| Crystal | Space group | System | Theory | Remark | Result |
|---|---|---|---|---|---|
| Al₂TeO₆ | No. 136 | temperature: 300 | Boltzmann equation in r2SCAN | - | average lattice thermal conductivity at 300 K from the Boltzmann transport equation with r2SCAN 32.69 W/m·K; lowest principal lattice thermal conductivity at 300 K from the phonon Boltzmann equation with r2SCAN force constants 31.03 W/m·K; ratio of largest to smallest principal lattice thermal conductivity at 300 K from the phonon Boltzmann equation at the r²SCAN level 1.16; average relative linewidth ⟨Γ/ω⟩ at 300 K from the r2SCAN phonon Boltzmann equation 0.61 %; r2SCAN BTE coherent share of κ_lat at 300 K 1.21 % |
| BiNb₃S₆ | No. 182 | temperature: 300 | Boltzmann equation in r2SCAN | without scattering by electrons | average lattice thermal conductivity at 300 K from the Boltzmann transport equation with r2SCAN 7.01 W/m·K; lattice thermal conductivity along the least conductive direction at 300 K (r2SCAN) 3.51 W/m·K; κL,max/κL,min (r2SCAN, 300 K) 2.5 |
| MgAlAsSe | No. 160 | temperature: 300 | Boltzmann equation in r2SCAN+rVV10 | - | average lattice thermal conductivity at 300 K from the Boltzmann transport equation with r2SCAN 27.35 W/m·K; vdW-corrected r2SCAN phonon thermal conductivity κph in the direction of poorest heat conduction at 300 K 20.7 W/m·K; ratio of largest to smallest principal lattice thermal conductivity at 300 K from the phonon Boltzmann equation at the r²SCAN level 1.48; average relative linewidth ⟨Γ/ω⟩ at 300 K from the r2SCAN phonon Boltzmann equation 0.49 %; r2SCAN BTE coherent share of κ_lat at 300 K 0.26 % |
| MgGa₂Se₂Br₂ | No. 166 | temperature: 300 | Boltzmann equation in r2SCAN+rVV10 | - | average lattice thermal conductivity at 300 K from the Boltzmann transport equation with r2SCAN 7.13 W/m·K; lowest principal lattice thermal conductivity at 300 K from the phonon Boltzmann equation with r2SCAN force constants 0.69 W/m·K; maximum-to-minimum directional phonon thermal conductivity ratio at 300 K from vdW-corrected r²SCAN 15.0; mean phonon Γ/ω (r2SCAN+vdW, 300 K) 1.6 %; r2SCAN BTE coherent share of κ_lat at 300 K 1.00 % |
| Ru2ZrSi | Fm-3m | temperature: 300 | Boltzmann equation in r2SCAN | - | average lattice thermal conductivity at 300 K from the Boltzmann transport equation with r2SCAN 16.25 W/m·K; lowest principal lattice thermal conductivity at 300 K from the phonon Boltzmann equation with r2SCAN force constants 16.25 W/m·K; ratio of largest to smallest principal lattice thermal conductivity at 300 K from the phonon Boltzmann equation at the r²SCAN level 1.00; average relative linewidth ⟨Γ/ω⟩ at 300 K from the r2SCAN phonon Boltzmann equation 0.60 %; r2SCAN BTE coherent share of κ_lat at 300 K 1.00 % |
| hexagonal InGaO3 | P63/mmc | temperature: 300 | Boltzmann equation in r2SCAN | - | average lattice thermal conductivity at 300 K from the Boltzmann transport equation with r2SCAN 23.75 W/m·K; lattice thermal conductivity along the least conductive direction at 300 K (r2SCAN) 22.1 W/m·K; ratio of largest to smallest principal lattice thermal conductivity at 300 K from the phonon Boltzmann equation at the r²SCAN level 1.11; average relative linewidth ⟨Γ/ω⟩ at 300 K from the r2SCAN phonon Boltzmann equation 1.57 %; r2SCAN BTE coherent share of κ_lat at 300 K 1.23 % |
| Zn₁₁SiSb₉As | No. 1 | temperature: 300 | Boltzmann equation in r2SCAN | - | average lattice thermal conductivity at 300 K from the Boltzmann transport equation with r2SCAN 1.64 W/m·K; lowest principal lattice thermal conductivity at 300 K from the phonon Boltzmann equation with r2SCAN force constants 1.46 W/m·K; ratio of largest to smallest principal lattice thermal conductivity at 300 K from the phonon Boltzmann equation at the r²SCAN level 1.26; average relative linewidth ⟨Γ/ω⟩ at 300 K from the r2SCAN phonon Boltzmann equation 5.02 %; r2SCAN BTE coherent share of κ_lat at 300 K 12.90 % |
| WB₃As₅ | No. 186 | temperature: 300 | Boltzmann equation in r2SCAN | - | average lattice thermal conductivity at 300 K from the Boltzmann transport equation with r2SCAN 81.94 W/m·K; lattice thermal conductivity along the least conductive direction at 300 K (r2SCAN) 26.75 W/m·K; κL,max/κL,min (r2SCAN, 300 K) 4.1; mean fractional phonon linewidth ⟨Γ/ω⟩ at T = 300 K from r²SCAN 0.1 %; r2SCAN BTE coherent share of κ_lat at 300 K 0.00 % |
| Ba₃V₂Se₈ | No. 220 | temperature: 300 | Boltzmann equation in r2SCAN | - | average lattice thermal conductivity at 300 K from the Boltzmann transport equation with r2SCAN 0.36 W/m·K; lowest principal lattice thermal conductivity at 300 K from the phonon Boltzmann equation with r2SCAN force constants 0.36 W/m·K; ratio of largest to smallest principal lattice thermal conductivity at 300 K from the phonon Boltzmann equation at the r²SCAN level 1.00; mean fractional phonon linewidth ⟨Γ/ω⟩ at T = 300 K from r²SCAN 3.9 %; off-diagonal share of κ_lat at 300 K with the r2SCAN meta-GGA 52 % |
| LaNb₃S₆ | No. 182 | temperature: 300 | Boltzmann equation in r2SCAN+rVV10 | - | average lattice thermal conductivity at 300 K from the Boltzmann transport equation with r2SCAN 7.76 W/m·K; lowest principal lattice thermal conductivity at 300 K from the phonon Boltzmann equation with r2SCAN force constants 4.18 W/m·K; ratio of largest to smallest principal lattice thermal conductivity at 300 K from the phonon Boltzmann equation at the r²SCAN level 2.29; average relative linewidth ⟨Γ/ω⟩ at 300 K from the r2SCAN phonon Boltzmann equation 0.53 %; r2SCAN BTE coherent share of κ_lat at 300 K 1.48 % |
| La₂Hf₂O₇ pyrochlore | - | temperature: 300 | Boltzmann equation in r2SCAN | - | average lattice thermal conductivity at 300 K from the Boltzmann transport equation with r2SCAN 3.15 W/m·K; lowest principal lattice thermal conductivity at 300 K from the phonon Boltzmann equation with r2SCAN force constants 3.15 W/m·K; ratio of largest to smallest principal lattice thermal conductivity at 300 K from the phonon Boltzmann equation at the r²SCAN level 1.00; mean fractional phonon linewidth ⟨Γ/ω⟩ at T = 300 K from r²SCAN 4.1 %; off-diagonal share of κ_lat at 300 K with the r2SCAN meta-GGA 19 % |
| ScAl(BO₃)₂ | No. 148 | temperature: 300, grain: 20 | Boltzmann equation in r2SCAN | - | average lattice thermal conductivity at 300 K from the Boltzmann transport equation with r2SCAN 20.86 W/m·K; lowest principal lattice thermal conductivity at 300 K from the phonon Boltzmann equation with r2SCAN force constants 18.85 W/m·K; ratio of largest to smallest principal lattice thermal conductivity at 300 K from the phonon Boltzmann equation at the r²SCAN level 1.16; average relative linewidth ⟨Γ/ω⟩ at 300 K from the r2SCAN phonon Boltzmann equation 0.90 %; r2SCAN BTE coherent share of κ_lat at 300 K 2.00 %; average lattice thermal conductivity at 300 K for a grain size of 20 nm (r2SCAN) 7.9 W/m·K |
| MgTi(BO₃)₂ | No. 148 | temperature: 300 | Boltzmann equation in r2SCAN | - | average lattice thermal conductivity at 300 K from the Boltzmann transport equation with r2SCAN 12.85 W/m·K; lowest principal lattice thermal conductivity at 300 K from the phonon Boltzmann equation with r2SCAN force constants 9.71 W/m·K; ratio of largest to smallest principal lattice thermal conductivity at 300 K from the phonon Boltzmann equation at the r²SCAN level 1.49; average relative linewidth ⟨Γ/ω⟩ at 300 K from the r2SCAN phonon Boltzmann equation 1.01 %; r2SCAN BTE coherent share of κ_lat at 300 K 2.68 % |
| NaGaBiSb₃ | No. 62 | temperature: 300 | Boltzmann equation in r2SCAN+rVV10 | - | average lattice thermal conductivity at 300 K from the Boltzmann transport equation with r2SCAN 0.74 W/m·K; lowest principal lattice thermal conductivity at 300 K from the phonon Boltzmann equation with r2SCAN force constants 0.38 W/m·K; ratio of largest to smallest principal lattice thermal conductivity at 300 K from the phonon Boltzmann equation at the r²SCAN level 3.72; average relative linewidth ⟨Γ/ω⟩ at 300 K from the r2SCAN phonon Boltzmann equation 3.46 %; r2SCAN BTE coherent share of κ_lat at 300 K 12.10 % |
| WSeS | P-3m1 | temperature: 300 | Boltzmann equation in r2SCAN+rVV10 | - | average lattice thermal conductivity at 300 K from the Boltzmann transport equation with r2SCAN 72.15 W/m·K; lowest principal lattice thermal conductivity at 300 K from the phonon Boltzmann equation with r2SCAN force constants 1.09 W/m·K; maximum-to-minimum directional phonon thermal conductivity ratio at 300 K from vdW-corrected r²SCAN 98.7; mean phonon Γ/ω (r2SCAN+vdW, 300 K) 0.2 %; r2SCAN BTE coherent share of κ_lat at 300 K 0.00 % |
| YAl(BO₃)₂ | No. 148 | temperature: 300, grain: 20 | Boltzmann equation in r2SCAN | - | average lattice thermal conductivity at 300 K from the Boltzmann transport equation with r2SCAN 11.65 W/m·K; lowest principal lattice thermal conductivity at 300 K from the phonon Boltzmann equation with r2SCAN force constants 9.88 W/m·K; ratio of largest to smallest principal lattice thermal conductivity at 300 K from the phonon Boltzmann equation at the r²SCAN level 1.27; average relative linewidth ⟨Γ/ω⟩ at 300 K from the r2SCAN phonon Boltzmann equation 1.33 %; r2SCAN BTE coherent share of κ_lat at 300 K 3.21 %; average lattice thermal conductivity at 300 K for a grain size of 20 nm (r2SCAN) 4.8 W/m·K |